formula	space group	functional	result
Ca3PdAl3Ge2	P-62m	DFT (r2SCAN)	elastic constant C33 137.9 GPa; elastic constant C44 68.09 GPa; polycrystalline Poisson's ratio ν (Hill average) 0.209; polycrystalline P-wave velocity 5.833 km s⁻¹; shear sound speed (polycrystalline) 3.536 km s⁻¹; θD^el 425.8 K
Ca6PdSb2	P-62m	DFT (PBEsol)	elastic constant C33 63.23 GPa; elastic constant C44 22.94 GPa; polycrystalline Poisson's ratio ν (Hill average) 0.271
HfTi3Zr4O4	P3m1	DFT (r2SCAN)	elastic constant C33 312.4 GPa; elastic constant C44 105.7 GPa; ΔH_mix relative to HfZrO (P3m1) and TiZrO (P3m1) 5.278 meV/atom; polycrystalline Poisson's ratio ν (Hill average) 0.256; polycrystalline P-wave velocity 6.648 km s⁻¹; shear sound speed (polycrystalline) 3.806 km s⁻¹
Pd9GaSn2	P4/mmm	HISS	elastic constant C33 217.7 GPa; elastic constant C44 72.52 GPa; polycrystalline Poisson's ratio ν (Hill average) 0.352